Simulation summary

Au3 F2 S1 in Immm, uniaxially strained by +0.8% along [100] by r2SCAN+D3(BJ) (remark: without LO-TO splitting) => top zone-centre optical mode 347 cm⁻¹
Ag1 Al4 Mg1 in C2/m, (001) biaxial strain, ε = +1.6% by EAM (force field) (remark: without LO-TO splitting) => top zone-centre optical mode 324 cm⁻¹
Ca1 Ir2 Y1 in P4/mmm by PET-OMat-S (machine-learned potential) => stiffness matrix element C44 48.87 GPa, Poisson's ratio ν_H in the Hill approximation 0.322, polycrystalline P-wave velocity 3.735 km/s, aggregate shear-wave velocity V_S 1.914 km/s, elastic Debye temperature θ_D 234.8 K
Co1 Cu8 in I4/mmm by HSE06 => atomic volume 12.1 Å^3/atom
AlIn2AuO6 in P-1 by r²SCAN => atomic volume 11.3 Å^3/atom
YPdCd4 in F-43m by HSE06 (remark: without LO-TO splitting) => top zone-centre optical mode 233 cm⁻¹
Ba1 O9 Sr2 W2 in R3m by PBEsol => formation enthalpy -2.75 eV per atom
CdI2-type HfSe2 by HSE06+D3(BJ) => calculated band gap E_g 1.18 eV; vs experiment: band gap 1.13 eV (n-type)
L21 VRu2Si by PBEsol+DMFT (remark: not the ground state) => largest screened d-shell local moment in the paramagnetic phase 0.739 μB, largest equal-time local magnetic moment of any d shell 1.923 μB, quasiparticle mass renormalization 1.715
Rh3 Sb1 in Pm-3m, (001) biaxial strain, ε = -2.4% by HSE06 => calculated band gap E_g 0.00 eV
S2 Ti1 in P42/mnm, at a pressure of 2 GPa by HISS (remark: doubtful) => calculated band gap E_g 0.60 eV; vs experiment: S2 Ti1 (C6 (CdI2 type), P-3m1) at ambient pressure: optical gap 0.7 eV (298 K, near-stoichiometric, slightly Ti-rich)
Cd1 Pd1 in Pm-3m by HSE06 (remark: doubtful) => mean carrier speed at the Fermi energy 8.846 10⁵ m/s